{"formula": "orthorhombic Si₅Ge₂CSn₂", "sg": "Imm2", "xc": "DFT-r2SCAN", "electronic DOS g(EF) [states/eV per atom]": 0.124}